Formula & Symmetry & Case & Functional & Average volume per atom [A^3/atom] \\
\hline
TaPt$_{2}$S$_{3}$Se$_{3}$ & Cm & biaxial ε$_{∥}$ = +2.4%, (100) plane & r2SCAN+D3(BJ) & 21.0 \\
Al$_{4}$As$_{3}$N & Pm$\bar{3}$m & - & PET-OMat-S (machine-learned potential) & 16.4 \\
K$_{2}$MgPbI$_{6}$ & Fm$\bar{3}$m & - & PET-OMAD-S (machine-learned potential) & 42.9 \\
C$_{7}$H$_{8}$N$_{4}$Te & P2$_{1}$ & - & r2SCAN+D3(BJ) & 11.0 \\